Task: estimate the GGA-PBEsol result for a neutral Al vacancy (VAl) (site 3 of 5) in TiCuAl<sub>4</sub> in #65 (24-atom simulation cell).
Answer: electronic DOS in a window of about ±0.4 eV centered on the Fermi energy 0.437 states/eV per atom

Q: What does GGA-PBE give for a neutral O vacancy (VO) (2-fold site) in BaPbNb<sub>2</sub>O<sub>6</sub> in #123 (40-atom simulation cell)?
A: The electronic DOS in a window of about ±0.4 eV centered on the Fermi energy is 0.263 states/eV per atom.

Q: What does GGA-PBEsol give for a Ta_Hf center in hafnium niobium oxide HfNbO4 in #115 (1 in 4) (remark: doubtful)?
A: The electronic DOS in a window of about ±0.4 eV centered on the Fermi energy is 0.614 states/eV per atom.

Task: estimate the GGA-PBEsol result for Br substituting for Te (4-fold site) in a sheet of LaTe3 (1 in 24).
Answer: electronic DOS in a window of about ±0.4 eV centered on the Fermi energy 0.664 states/eV per atom

Q: What does LDA give for a substitutional Sb impurity at the Sn site (SbSn) (site 1 of 4) in Sn<sub>2</sub>Si<sub>5</sub> in #160 (1 out of 12)?
A: The electronic DOS in a window of about ±0.4 eV centered on the Fermi energy is 0.151 states/eV per atom.

Q: What does LDA give for a neutral C vacancy (VC) in Ti<sub>2</sub>CN in #166 (32-atom simulation cell)?
A: The electronic DOS in a window of about ±0.4 eV centered on the Fermi energy is 0.328 states/eV per atom.

Q: What does GGA-PBE give for CoPtSi<sub>2</sub> in #26?
A: The electronic DOS in a window of about ±0.4 eV centered on the Fermi energy is 0.266 states/eV per atom.

Q: What does r²SCAN+rVV10 give for NbWSe<sub>4</sub> in #164?
A: The electronic DOS in a window of about ±0.4 eV centered on the Fermi energy is 0.381 states/eV per atom.

Task: estimate the r²SCAN result for ThAl<sub>3</sub> in #194.
Answer: electronic DOS in a window of about ±0.4 eV centered on the Fermi energy 0.454 states/eV per atom

Q: What does r²SCAN give for a neutral Si vacancy (VSi) (site 4 of 5) in W<sub>4</sub>GeSi<sub>7</sub> in #38 (24-atom simulation cell)?
A: The electronic DOS in a window of about ±0.4 eV centered on the Fermi energy is 0.320 states/eV per atom.

Q: What does PW91 give for a substitutional Au impurity at the Pt site (AuPt) in MnP-type platinum monosilicide (1 out of 16)?
A: The electronic DOS in a window of about ±0.4 eV centered on the Fermi energy is 0.255 states/eV per atom.

Task: estimate the LDA result for a neutral Zn vacancy (next to 3 Pd and 9 Zn) in PdZn3 in P-6m2 (36-atom cell).
Answer: electronic DOS in a window of about ±0.4 eV centered on the Fermi energy 0.362 states/eV per atom

Q: What does r²SCAN give for a substitutional Pd impurity at the Ru site (PdRu) in RuNiAl<sub>2</sub> in #123 (25% Pd-doped)?
A: The electronic DOS in a window of about ±0.4 eV centered on the Fermi energy is 0.307 states/eV per atom.

Q: What does rev-vdW-DF2 give for Mn<sub>2</sub>P<sub>2</sub>As<sub>3</sub>Br<sub>3</sub> in #157?
A: The electronic DOS in a window of about ±0.4 eV centered on the Fermi energy is 0.258 states/eV per atom, the spin polarization near the Fermi level is 17.03 % and the largest atomic spin magnetic moment is 3.986 μB.

Q: What does LAK give for HfMo2 in Fd-3m?
A: The electronic DOS in a window of about ±0.4 eV centered on the Fermi energy is 0.533 states/eV per atom.

Q: What does r²SCAN give for ThIrCd in #189?
A: The electronic DOS in a window of about ±0.4 eV centered on the Fermi energy is 0.679 states/eV per atom.

Q: What does PW91 give for Hf substituting for Ti (site 2 of 2) in ZrTi3Si8 in Cm (1 in 6)?
A: The electronic DOS in a window of about ±0.4 eV centered on the Fermi energy is 0.274 states/eV per atom.

Task: estimate the r²SCAN result for a neutral Pd-on-Si antisite defect (PdSi) (next to 2 Ni, 1 Pd, 3 Si and 4 Ti) in Ti<sub>2</sub>PdNiSi<sub>4</sub> in #6 (32-atom simulation cell).
Answer: electronic DOS in a window of about ±0.4 eV centered on the Fermi energy 0.403 states/eV per atom

Task: estimate the GGA-PBE result for La2GaAl2As in Imm2.
Answer: electronic DOS in a window of about ±0.4 eV centered on the Fermi energy 0.286 states/eV per atom

Q: What does GGA-PBE give for a substitutional C impurity at the N site (CN) (site 2 of 2) in δ-molybdenum mononitride in #186 (1 out of 16)?
A: The electronic DOS in a window of about ±0.4 eV centered on the Fermi energy is 0.438 states/eV per atom.

Q: What does GGA-PBEsol give for a substitutional Mn impurity at the Cr site (MnCr) in NbMo<sub>2</sub>CrN<sub>4</sub> in #187 (1 out of 4) (remark: doubtful)?
A: The electronic DOS in a window of about ±0.4 eV centered on the Fermi energy is 0.522 states/eV per atom.

Q: What does vdW-DF-C09 give for TaNbCr<sub>4</sub> in #216?
A: The electronic DOS in a window of about ±0.4 eV centered on the Fermi energy is 1.072 states/eV per atom.

Q: What does WC give for zirconium digermanide in #11?
A: The electronic DOS in a window of about ±0.4 eV centered on the Fermi energy is 0.273 states/eV per atom.

Task: estimate the LAK result for a neutral Ta vacancy (VTa) in TaMoN<sub>2</sub> in #164 (36-atom simulation cell).
Answer: electronic DOS in a window of about ±0.4 eV centered on the Fermi energy 0.302 states/eV per atom